Q: What does BEEF-vdW give for Ti2Ir5Mn [Amm2, #38]?
A: The density of states N(E) averaged over approximately EF ± 0.2 eV is 0.816 states/eV per atom, the spin polarization near EF is -5.11 % and the maximum site-projected spin moment is 2.951 Bohr magnetons.

Task: estimate the PBEsol+SOC result for UPt2Sn [P63/mmc, #194] (remark: doubtful).
Answer: density of states N(E) averaged over approximately EF ± 0.2 eV 1.771 states/eV per atom, maximum site-projected spin moment 0.626 Bohr magnetons and maximum absolute m_orb over all atomic sites 0.575 Bohr magnetons

Q: What does HSE06 give for RbLiCuSe2 [I-4m2, #119]?
A: The density of states N(E) averaged over approximately EF ± 0.2 eV is 0.409 states/eV per atom.

Q: What does r²SCAN-L give for PdAl2 [Fm-3m, #225]?
A: The density of states N(E) averaged over approximately EF ± 0.2 eV is 0.390 states/eV per atom and the average vF is 10.48 10⁵ m/s.

Q: What does GGA-PBEsol give for Hf2Al [Cmcm]?
A: The density of states N(E) averaged over approximately EF ± 0.2 eV is 0.789 states/eV per atom, the GH is 59.18 GPa, the Young's modulus E in the Hill approximation is 151.2 GPa, the Poisson's ratio (Hill) is 0.278, the polycrystalline P-wave velocity is 4.195 km/s and the transverse sound velocity vt of the polycrystalline aggregate is 2.328 km/s.

Task: estimate the r²SCAN result for V3Mo4 [I4/mmm, #139] ((110) in-plane biaxial strain of +1.5%).
Answer: density of states N(E) averaged over approximately EF ± 0.2 eV 0.611 states/eV per atom, E_strain 6.541 meV atom⁻¹ and average in-plane stress (σxx + σyy)/2 (tensile > 0) 4.624 GPa

Task: estimate the GGA-PBEsol result for MnFeCo2Pd4 [Pmm2, #25].
Answer: density of states N(E) averaged over approximately EF ± 0.2 eV 0.779 states/eV per atom, spin polarization near EF -44.89 % and maximum site-projected spin moment 3.719 Bohr magnetons

Q: What does GGA-PBEsol give for Ti5Te4 [I4/m] (-3% uniaxial strain along [110])?
A: The density of states N(E) averaged over approximately EF ± 0.2 eV is 0.714 states/eV per atom, the E_strain is 7.331 meV atom⁻¹ and the σ_uniaxial (tensile > 0) is -3.760 GPa.